Simulation summary

Crystal, Case, Theory, Remark, Result
amorphous Al2O3 film surface with an areal OH density of 7.2/nm², "bis(cyclopentadienyl)dihydridomolybdenum adsorbed on a full inhibitor layer of aniline (bound by aniline + OH* → C6H6N* + H2O; 4.5 per nm²), less one molecule per cell,, 1.11 nm² of surface per supercell", r²SCAN+rVV10, one patch of a glass that a learned potential made; the slab has a lower form, shortest distance from the molecule's H to an inhibitor's C 2.72 Å; height of the precursor's Mo above the undisturbed layer's top heavy atom 2.3 Å; net Bader charge of the adsorbed molecule -0.01 e
clean (100)-oriented TiN surface, "bis(ethylcyclopentadienyl)ruthenium adsorbed on a full inhibitor layer of 1,3-dimethylimidazol-2-ylidene (bound by IMe → C5H7N2* + ½ H2; 3.4 per nm²), less one molecule per cell,, 1.78 nm² of surface per supercell", r²SCAN+rVV10, -, shortest distance from the molecule's H to an inhibitor's C 2.49 Å; height of the precursor's Ru above the undisturbed layer's top heavy atom 1.2 Å; net Bader charge of the adsorbed molecule -0.03 e
a-Si3N4 with 4.3 NH2/nm² and 4.3 NH/nm², "(benzene)(1,3-cyclohexadiene)ruthenium adsorbed on a full inhibitor layer of acetylacetone (enol) (bound by Hacac + NH2* → C5H7O2* + NH3; 3.4 per nm²), less one molecule per cell,, 1.16 nm² of surface per supercell", r²SCAN+rVV10, one patch of a glass that a learned potential made; the slab has a lower form, shortest distance from the molecule's H to an inhibitor's C 2.63 Å; height of the precursor's Ru above the undisturbed layer's top heavy atom 1.6 Å; net Bader charge of the adsorbed molecule 0.01 e